Calculated properties

In2C3N6 (R-3c, no. 167) by DD-r2SCANH with spin-orbit coupling -> computed energy gap 4.5 eV
Ga2Mg2SrN4 (P4/m, no. 83) by DD-RSH-CAM with spin-orbit coupling -> computed energy gap 3.3 eV
Nb2Ca4O9 (P2_1/c, no. 14) by DFT (r2SCAN) -> E_f -3.2 eV/atom
LaAc4Mg2AlSi2N10 (P21/m) by hybrid DFT (HSE06) -> computed minimum direct energy gap 2.12 eV, computed E_g^SOC 1.82 eV
Sc2AuAgO4 (Pbcm, no. 57), put: acceptor, on: anion, density: 19, kelvin: 700, level: hse06-edges by py-sc-fermi, on r2SCAN+rVV10's energies with HSE06's band edges (remark: for the dopant alone) -> log10 of the free hole concentration in cm⁻³ at 700 K 17.1, E_F − E_VBM (T = 700 K) 0.55 eV
Al2NiBe2GeO8(001) surface (P2_1/c, no. 14) by r2SCAN+U -> surface formation energy 1.9 J/m2
RaPb2TeSe2 (P-3m1) by DFT (r2SCAN) -> density ρ 7.39 g/cm³, energy above the lowest-energy combination of other phases 26 meV per atom, E_coh 3.52 eV/atom
CoNi2Bi2S2 (C2/m) by r2SCAN+rVV10 -> bulk modulus B 69 GPa
Ti6Na2C3O6 (C2/m, no. 12) by DFT (r2SCAN) -> net spin moment 0.0 μB/atom
Hg2AgCsSi2Te6 (P-1, no. 2) by r2SCAN+rVV10 -> bulk modulus B 15 GPa
MnAl (C2/m) by DFT (r2SCAN) -> cell volume per atom 14 Å³/atom
Hg2CaO2 (Cmc2_1, no. 36) by DFT (r2SCAN) -> net spin moment 0.0 μB/atom
vanadium(III) sulfide (P2_1/m, no. 11) by DFT (r2SCAN) -> elongation of the equilibrium crystal habit 1.03, degree of flatness of the equilibrium particle shape 2.51, relative area of the most exposed facet family in the Wulff construction 57 %, weighted surface energy of the Wulff shape 0.47 J/m2, formation energy E_f of 5 nm NPs -1.137 eV/atom, Wulff crystal sphericity 0.75
Mo2HgTe4 (P-3m1, no. 164) by HSEsol -> cell volume per atom 25 Å³/atom
SnAgYb(10-12) surface (P-6m2, no. 187) by DFT (r2SCAN) -> surface formation energy 1.0 J/m2
BiPbBaSbO6 (R3, no. 146) by hybrid DFT (HSE06) -> computed energy gap 3.0 eV